Tl3Pu2O7 (Cmmm) / r²SCAN+rVV10 / plasma frequency ωp: 1.28 eV / √⟨v_F²⟩: 1.89 ×10⁵ m/s / λ × ρ0: 58.9 ×10⁻¹⁶ Ω m² / minimum unscreened plasma frequency: 0.04 eV / maximum Drude plasma frequency: 1.94 eV / resistivity scaling figure of merit ρλ for the best axis: 26.2 ×10⁻¹⁶ Ω m²
Cr₄NbTa (#216) / r2SCAN / plasma frequency ωp: 4.07 eV / √⟨v_F²⟩: 3.03 ×10⁵ m/s / λ × ρ0: 10.1 ×10⁻¹⁶ Ω m²
Ca₂CrN₂ (#12) / r2SCAN / plasma frequency ωp: 1.15 eV / √⟨v_F²⟩: 2.27 ×10⁵ m/s / λ × ρ0: 93.1 ×10⁻¹⁶ Ω m² / minimum unscreened plasma frequency: 0.68 eV / maximum Drude plasma frequency: 1.65 eV / resistivity scaling figure of merit ρλ for the best axis: 55.4 ×10⁻¹⁶ Ω m²
Pt₄RuTa₅ (#123) / r2SCAN / plasma frequency ωp: 5.65 eV / √⟨v_F²⟩: 5.47 ×10⁵ m/s / λ × ρ0: 9.08 ×10⁻¹⁶ Ω m² / minimum unscreened plasma frequency: 3.81 eV / maximum Drude plasma frequency: 6.37 eV / resistivity scaling figure of merit ρλ for the best axis: 7.11 ×10⁻¹⁶ Ω m²
MgRhTe (F-43m) / r2SCAN / plasma frequency ωp: 5.15 eV / √⟨v_F²⟩: 6.47 ×10⁵ m/s / λ × ρ0: 12.2 ×10⁻¹⁶ Ω m²
Ba2PtIrN2 (Pmmm) / r2SCAN / plasma frequency ωp: 4.69 eV / √⟨v_F²⟩: 7.86 ×10⁵ m/s / λ × ρ0: 18.0 ×10⁻¹⁶ Ω m² / minimum unscreened plasma frequency: 1.71 eV / maximum Drude plasma frequency: 5.85 eV / resistivity scaling figure of merit ρλ for the best axis: 12.5 ×10⁻¹⁶ Ω m²
Ba₆CuIr (#148) / r2SCAN / plasma frequency ωp: 1.94 eV / √⟨v_F²⟩: 2.92 ×10⁵ m/s / λ × ρ0: 42.4 ×10⁻¹⁶ Ω m² / minimum unscreened plasma frequency: 1.73 eV / maximum Drude plasma frequency: 2.29 eV / resistivity scaling figure of merit ρλ for the best axis: 31.0 ×10⁻¹⁶ Ω m²
Ba₂Ge₂Sn₃ (#12) / r2SCAN / plasma frequency ωp: 2.95 eV / √⟨v_F²⟩: 5.96 ×10⁵ m/s / λ × ρ0: 35.8 ×10⁻¹⁶ Ω m² / minimum unscreened plasma frequency: 1.54 eV / maximum Drude plasma frequency: 3.68 eV / resistivity scaling figure of merit ρλ for the best axis: 23.5 ×10⁻¹⁶ Ω m²
Mg3Ag2Al4 (C2/m) / r2SCAN / plasma frequency ωp: 5.01 eV / √⟨v_F²⟩: 7.80 ×10⁵ m/s / λ × ρ0: 16.6 ×10⁻¹⁶ Ω m² / minimum unscreened plasma frequency: 4.39 eV / maximum Drude plasma frequency: 5.62 eV / resistivity scaling figure of merit ρλ for the best axis: 13.8 ×10⁻¹⁶ Ω m²
Ni₂Pt₃Ru (#65) / r2SCAN / plasma frequency ωp: 4.09 eV / √⟨v_F²⟩: 2.87 ×10⁵ m/s / λ × ρ0: 9.39 ×10⁻¹⁶ Ω m² / minimum unscreened plasma frequency: 3.95 eV / maximum Drude plasma frequency: 4.16 eV / resistivity scaling figure of merit ρλ for the best axis: 8.95 ×10⁻¹⁶ Ω m²
SrPt2GaSn (P21/m) / r2SCAN / plasma frequency ωp: 4.18 eV / √⟨v_F²⟩: 5.11 ×10⁵ m/s / λ × ρ0: 15.3 ×10⁻¹⁶ Ω m² / minimum unscreened plasma frequency: 3.43 eV / maximum Drude plasma frequency: 4.75 eV / resistivity scaling figure of merit ρλ for the best axis: 11.9 ×10⁻¹⁶ Ω m²
AsBi₂Se (#13) / r²SCAN+rVV10 / plasma frequency ωp: 4.97 eV / √⟨v_F²⟩: 7.66 ×10⁵ m/s / λ × ρ0: 16.6 ×10⁻¹⁶ Ω m² / minimum unscreened plasma frequency: 4.42 eV / maximum Drude plasma frequency: 5.36 eV / resistivity scaling figure of merit ρλ for the best axis: 14.7 ×10⁻¹⁶ Ω m²
Sr2Al2Si3 (C2/m) / r2SCAN / plasma frequency ωp: 2.05 eV / √⟨v_F²⟩: 3.26 ×10⁵ m/s / λ × ρ0: 41.0 ×10⁻¹⁶ Ω m² / minimum unscreened plasma frequency: 1.43 eV / maximum Drude plasma frequency: 2.56 eV / resistivity scaling figure of merit ρλ for the best axis: 26.5 ×10⁻¹⁶ Ω m²
Fr₂ScTe₃ (#63) / r²SCAN+rVV10 / plasma frequency ωp: 2.69 eV / √⟨v_F²⟩: 11.4 ×10⁵ m/s / λ × ρ0: 77.0 ×10⁻¹⁶ Ω m² / minimum unscreened plasma frequency: 0.01 eV / maximum Drude plasma frequency: 4.66 eV / resistivity scaling figure of merit ρλ for the best axis: 25.7 ×10⁻¹⁶ Ω m²
Ba₃Fe₂O₉Zn (#164) / r²SCAN+U / plasma frequency ωp: 2.17 eV / √⟨v_F²⟩: 2.54 ×10⁵ m/s / λ × ρ0: 32.1 ×10⁻¹⁶ Ω m² / minimum unscreened plasma frequency: 2.02 eV / maximum Drude plasma frequency: 2.25 eV / resistivity scaling figure of merit ρλ for the best axis: 30.5 ×10⁻¹⁶ Ω m²
BaGaNi (#14) / r2SCAN / plasma frequency ωp: 2.15 eV / √⟨v_F²⟩: 2.61 ×10⁵ m/s / λ × ρ0: 29.5 ×10⁻¹⁶ Ω m² / minimum unscreened plasma frequency: 1.75 eV / maximum Drude plasma frequency: 2.38 eV / resistivity scaling figure of merit ρλ for the best axis: 24.2 ×10⁻¹⁶ Ω m²